DFT results

Compound  Symmetry  Case  Theory  Result
monoclinic iron platinum (100) surface  C2/m  t_film = 13.0 Å  PBEsol+DMFT  largest lasting moment of a d shell in the paramagnet 2.783 μB; largest instantaneous moment of a d shell 2.949 μB
tetragonal B₂LaNRh₂  I4/mmm  N-site S, 1 of 5 replaced  PBEsol+DMFT  largest lasting moment of a d shell in the paramagnet 0.035 μB; largest instantaneous moment of a d shell 1.232 μB
La3Ni2N3P2  I4/mmm  (100) surface, 5.7 Å film  PBEsol+DMFT  largest lasting moment of a d shell in the paramagnet 0.006 μB; largest instantaneous moment of a d shell 0.720 μB; mass enhancement of the quasiparticles 1.009
orthorhombic Cu₂NbSb₆Ta₃  Fmm2  -  PBEsol+DMFT  largest lasting moment of a d shell in the paramagnet 0.152 μB; largest instantaneous moment of a d shell 1.761 μB; mass enhancement of the quasiparticles 1.031